First-principles data

## diamond-cubic Ge in Fd-3m, #227, substitutional Si impurity, at the experimental lattice parameter, q = 0, point group Td
r²SCAN results
mean bond length d_Si–Ge from the defect Si to its 4 nearest Ge atoms (64-atom host supercell, 1×1×1 k-mesh): 2.408 Å
net integrated spin magnetization: 0 μB